crystal & method & shortest distance across [Å] & interface dipole [eV] \\
\hline
cubic silver(100)/tetragonal cobalt(II) fluoride (110) interface & r²SCAN+rVV10 & 2.53 & -0.836 \\
Fm-3m Ag(111) on P42/mnm MnF2(101) & r²SCAN+rVV10 & 2.67 & -0.0243 \\
P63/mmc Mg(10-11) on P21/c La2SiO5(10-1) & r²SCAN+rVV10 & 2.04 & 1.66 \\
P63/mmc Ti(0001) on C2/m Al2O3(100) & r²SCAN+rVV10 & 2.08 & 1.92 \\
cubic sodium(110)/monoclinic lanthanum vanadate (001) interface & r²SCAN+rVV10 & 2.32 & -1.02 \\
hexagonal tungsten diboride (0001)/tetragonal silver aluminum selenide (103) interface & r²SCAN+rVV10 & 2.54 & -0.591 \\
cubic neodymium monotelluride (100)/tetragonal copper indium telluride (001) interface & r²SCAN+rVV10 & 3.07 & -2.19 \\
cubic Pd$_3$Sn(110)/orthorhombic phosphorus(010) interface & r²SCAN+rVV10 & 2.33 & -0.246 \\
rhombohedral B$_{13}$C$_2$(01-12)/monoclinic strontium pyroborate (100) interface & r²SCAN+rVV10 & 1.48 & 3.30 \\
cubic YbHg(100)/rhombohedral KLaO$_2$(10-14) interface & r²SCAN+rVV10 & 2.29 & 3.26 \\
cubic tantalum(111)/rhombohedral barium hexafluoronickelate(IV) (11-20) interface & r²SCAN+rVV10 & 1.94 & -3.09 \\
P63/mmc C(0001) on P42/mnm GeO2(110), fit 3 & r²SCAN+rVV10 & 2.92 & -1.59 \\
tetragonal niobium phosphide (103)/hexagonal cadmium selenide (10-10) interface & r²SCAN+rVV10 & 2.46 & 0.0432 \\
P63/mmc Ti3AlC2(0001) on R-3 MgTiO3(01-12) & r²SCAN+rVV10 & 1.93 & 1.75 \\
cubic BaMoO$_3$(100)/cubic aluminum antimonide (100) interface & r²SCAN+rVV10 & 1.81 & -1.54 \\
cubic platinum(100)/monoclinic zirconium triselenide (001) interface & r²SCAN+rVV10 & 2.39 & 0.956 \\
cubic titanium carbide (100)/cubic aluminum phosphide (110) interface & r²SCAN+rVV10 & 1.85 & 0.398 \\
cubic vanadium(110)/cubic boron nitride (110) interface & r²SCAN+rVV10 & 2.00 & 0.0813 \\
cubic rhodium(111)/rhombohedral Sr$_3$P$_2$O$_8$(0001) interface & r²SCAN+rVV10 & 2.77 & 2.65 \\
Fm-3m Au(100) on Pbca PdSe2(001) & r²SCAN+rVV10 & 2.56 & 0.460 \\
monoclinic tantalum diantimonide (001)/orthorhombic magnesium germanium nitride (010) interface & r²SCAN+rVV10 & 1.94 & -0.219 \\
tetragonal copper dialuminide (110)/hexagonal lanthanum fluoride selenide (0001) interface & r²SCAN+rVV10 & 2.46 & -0.0319 \\
cubic tantalum(110)/cubic lithium oxide (111) interface & r²SCAN+rVV10 & 1.99 & 4.00 \\
trigonal silver subfluoride (01-11)/cubic beryllium selenide (110) interface & r²SCAN+rVV10 & 1.48 & -0.146 \\
I4/mmm TiAl3(112) on Fm-3m HfO2(110) & r²SCAN+rVV10 & 1.96 & 2.01 \\
P63/mmc Zr(10-11) on R-3m NaLuS2(0001), fit 2 & r²SCAN+rVV10 & 2.79 & 3.03 \\
cubic YPt$_2$(110)/tetragonal barium orthoplumbate (110) interface & r²SCAN+rVV10 & 2.07 & -0.420 \\
Pm-3m HoMg(100) on Pnma Sb2S3(100) & r²SCAN+rVV10 & 2.41 & -1.76 \\
rhombohedral nickel subsulfide (10-11)/orthorhombic PdP$_2$O$_6$(210) interface & r²SCAN+rVV10 & 1.95 & -2.59 \\
cubic titanium nitride (100)/orthorhombic Ba$_5$Sb$_4$(100) interface & r²SCAN+rVV10 & 3.04 & -1.14 \\
cubic aluminum(111)/monoclinic Al$_2$Ge$_2$O$_7$(11-1) interface, lattice match 2 & r²SCAN+rVV10 & 1.88 & 0.100 \\
cubic gold(110)/tetragonal AlInP$_2$(100) [zincblende (110)] interface & r²SCAN+rVV10 & 2.35 & 0.416 \\